Calculated properties

With vdW-DF3-opt1, we obtain for a neutral vacancy on the hafnium sublattice (site 3 of 3) in monoclinic Hf<sub>5</sub>C<sub>3</sub>Sn<sub>2</sub> (space group C2/m, #12) (30-atom supercell) an electronic density of states near the Fermi level (within about 0.4 eV) of 0.310 states/eV per atom. With HSE06 hybrid DFT, we obtain for neutral antisite tantalum on the vanadium sublattice in rhombohedral Ta<sub>2</sub>V<sub>3</sub>Ni (space group R-3m, #166) (24-atom supercell) an electronic density of states near the Fermi level (within about 0.4 eV) of 0.778 states/eV per atom. With r2SCAN-L, we obtain for an antimony-for-selenium substitution (site 4 of 5) in trigonal ordered PtS<sub>0.2</sub>SeTe<sub>0.8</sub> (space group P3m1, #156) (1-in-15 replacement) an electronic density of states near the Fermi level (within about 0.4 eV) of 0.343 states/eV per atom. Calculations on a copper-for-manganese substitution in rhombohedral MnFe<sub>4</sub> (space group R-3m, #166) (1-in-7 replacement) with DFT (PBEsol) yield an electronic density of states near the Fermi level (within about 0.4 eV) of 1.124 states/eV per atom, a spin polarisation in the vicinity of the Fermi level of 35.91 %, a net spin magnetisation per cell of 63.03 Bohr magnetons and a highest spin magnetic moment among all atomic sites of 2.134 Bohr magnetons. Calculations on a scandium-for-hafnium substitution (site 2 of 2) in rhombohedral Hf<sub>2</sub>ZrVN<sub>4</sub> (space group R3m, #160) (1-in-8 replacement) with MS0 (remark: doubtful: the cells may differ in a second way, such as a distortion that only some of them made, so their differences needn't come from the stated change) yield an electronic density of states near the Fermi level (within about 0.4 eV) of 0.347 states/eV per atom. Calculations on tetragonal ZrNbNi<sub>2</sub>Si<sub>4</sub> (space group P4mm, #99) with r2SCAN meta-GGA yield an electronic density of states near the Fermi level (within about 0.4 eV) of 0.562 states/eV per atom. With HSE12, we obtain for neutral antisite silver on the calcium sublattice in orthorhombic CaAg<sub>2</sub> (space group Imma, #74) (24-atom supercell) an electronic density of states near the Fermi level (within about 0.4 eV) of 0.314 states/eV per atom. With DFT (PBEsol), we obtain for Te substituting for Sb in MgAgSb (space group I-4c2) (1 in 8) an electronic density of states near the Fermi level (within about 0.4 eV) of 0.166 states/eV per atom.